DFT results

DFT (r2SCAN) run on Ta3SiGe5 (C2) finished: average distance between Si and its 14 nearest neighbours = 2.925 Å, average distance between Ge and its 14 nearest neighbours = 2.933 Å